Computed values

Calculations on a (01$\bar{1}$5)-oriented surface of magnesium zirconate (MgZrO$_{3}$) in R$\bar{3}$ with r²SCAN yield a specific surface energy of 1.27 J/m2.
With r²SCAN, we obtain for a (231)-oriented surface of Zr$_{3}$Se (zirconium selenide) in P4$_{2}$/n a specific surface energy of 1.51 J/m2.
With r²SCAN, we obtain for a (100)-oriented surface of yttrium carbodiimide (Y$_{2}$(CN$_{2}$)$_{3}$) in C2/m a specific surface energy of 0.47 J/m2.
With r2SCAN+rVV10, we obtain for a (10$\bar{1}$0)-oriented surface of InRh$_{12}$Sb$_{10}$Se$_{13}$ in P3 a specific surface energy of 1.44 J/m2.
With r²SCAN, we obtain for a (111)-oriented surface of HfPt$_{5}$Si (hafnium platinum silicide) in P4/mmm a specific surface energy of 1.77 J/m2.
Calculations on a (11$\bar{1}$)-oriented surface of X2-scandium oxyorthosilicate with r²SCAN yield a specific surface energy of 1.20 J/m2.
Calculations on a (0001)-oriented surface of HfMoSi$_{2}$N$_{5}$ in R3m with r²SCAN yield a specific surface energy of 0.08 J/m2.
Calculations on the (113) surface of Sr2CoGeO6 in P4/mmm with r²SCAN yield a specific surface energy of 1.06 J/m2.
Calculations on the (201) surface of Ba4Hf3Nb4O15 in P4/mmm with r²SCAN yield a specific surface energy of 1.49 J/m2.
Calculations on a (100)-oriented surface of K$_{2}$NiSnSe$_{4}$ (potassium nickel tin selenide) in I4/mcm (non-spin-polarized) with r²SCAN yield a specific surface energy of 0.23 J/m2.
With r²SCAN, we obtain for a (101)-oriented surface of potassium strontium phosphate (KSrPO$_{4}$) in Pnma a specific surface energy of 0.66 J/m2.
With r²SCAN, we obtain for a (21$\bar{3}$0)-oriented surface of kappa-phase Hf$_{9}$Mo$_{4}$P a specific surface energy of 2.20 J/m2.
With r²SCAN, we obtain for a (101)-oriented surface of MoZn$_{4}$In$_{8}$Sn$_{3}$P$_{16}$ in P$\bar{4}$m2 (remark: may be polar) a specific surface energy of 0.84 J/m2.
With r²SCAN, we obtain for a (321)-oriented surface of CaSc$_{3}$Rh$_{8}$Ga$_{4}$ intermetallic in Pm$\bar{3}$m a specific surface energy of 1.82 J/m2.
Calculations on the (131) surface of Zr3FeN in Cmcm with r²SCAN yield a specific surface energy of 1.96 J/m2.
Calculations on the (101) surface of Tl2WO4 in P-1 with r2SCAN+rVV10 yield a specific surface energy of 0.32 J/m2.
Calculations on a (010)-oriented surface of Zn$_{8}$FeGa$_{3}$O$_{9}$N$_{3}$ in P1 with r²SCAN yield a specific surface energy of 0.97 J/m2.
Calculations on a (011)-oriented surface of Hf$_{3}$Co$_{2}$CuInSb$_{2}$ in Imm2 (non-spin-polarized) with r²SCAN (remark: may be polar) yield a specific surface energy of 1.95 J/m2.
With r²SCAN, we obtain for the (10-14) surface of Be3B2O3N2 in R3m a specific surface energy of 2.18 J/m2.
With r²SCAN, we obtain for a (0001)-oriented surface of K$_{4}$Li$_{3}$Tl$_{2}$Ga$_{3}$F$_{18}$ in R$\bar{3}$m a specific surface energy of 0.42 J/m2.
Calculations on a (001)-oriented surface of Sr$_{3}$NiCu$_{2}$ intermetallic in Pnma (non-spin-polarized) with r²SCAN yield a specific surface energy of 0.64 J/m2.
Calculations on a (210)-oriented surface of tin dioxide (SnO$_{2}$) in Pbca with r²SCAN yield a specific surface energy of 1.24 J/m2.
Calculations on a (10$\bar{1}$7)-oriented surface of TlScO$_{2}$ (thallium scandium oxide) in R$\bar{3}$m with r2SCAN+rVV10 (remark: may be polar) yield a specific surface energy of 0.83 J/m2.
Calculations on a (010)-oriented surface of NaTeO$_{3}$F in P2$_{1}$/c with r2SCAN+rVV10 yield a specific surface energy of 0.48 J/m2.